DFT results

Compound; Symmetry; Case; Theory; Result
silver magnesium aluminum sulfide AgMg2AlS4; I-4, #82; -; r²SCAN; volume per atom 22.0 Å3/atom
Ta35WN18; Cm; (112) surface; PBEsol; surface energy σ 3.23 J m⁻²